Crystal, Space group, Case, Theory, Net moment [μB/atom]
Ba3FeBi2O9, P-3m1, +6.75% shear strain between [11-20] and [1-100], MGGAC, 0.3